CoRh [I4₁/amd] by DFT-r2SCAN (remark: doubtful) → polycrystalline shear modulus in the Voigt-Reuss-Hill approximation 94.50 GPa, Young's modulus (Voigt–Reuss–Hill average) 248.3 GPa, C11 297.7 GPa, C12 217.7 GPa, C13 166.4 GPa, C33 309.0 GPa
MgPd5Zn2 [I4/mmm], (100) surface, 8.2 Å film by r2SCAN+D3(BJ)+SOC → theoretical energy gap 0.00 eV
Mg₃BN₃(0001) slab [P6₃/m], 4.5 Å slab by DFT-HSE06 → theoretical minimum direct energy gap 3.210 eV
HgCd₅Se₆ [P31m] by Stillinger-Weber (force field) → volume per atom 27.8 Å³/atom